| Crystal | Space group | Method | Result |
|---|---|---|---|
| CuTaCl6 | R3 | DFT-r2SCAN | optical permittivity ε_opt 5.10; lowest optical phonon frequency -22 1/cm; max. Gamma-point phonon frequency (incl. LO/TO splitting) 364 1/cm |
| TiIrSi | Pnma | PBEsol with the coupling to phonons | Sommerfeld coefficient 10.45 mJ/(mol K²) |
| AgHg2AsI2 | I-42d | r²SCAN+rVV10, averaged at 300 K | direction-averaged hole mass 0.88 m_0 |
| ZrRuRhCu | F-43m | DFT (LDA) | magnetization M 0.00 μB per atom |
| Hg6(PF6)Te4F3 | I4/m | DFT-r2SCAN | magnetization M 0.00 μB per atom |
| ottemannite Sn2S3 | - | HSE06+D3 | magnetization M 0.00 μB per atom |
| KIn(OH)4 | C2 | r²SCAN, for one domain at 0 K | magnitude of the longitudinal piezoelectric coefficient d33 along c 0.0 pC/N |
| RbTlI6 | Pmn21 | r²SCAN+rVV10 | pressure dependence of the mean index of refraction d⟨n⟩/dP 114.51 10⁻³ per GPa; highest photoelastic stress coefficient 105.53 per TPa; highest AO figure of merit for longitudinal acoustic waves 691.24 10⁻¹⁵ s³/kg; maximum Brillouin figure of merit n⁷p²/(ρv) 6261 10⁻⁹ m² s/kg |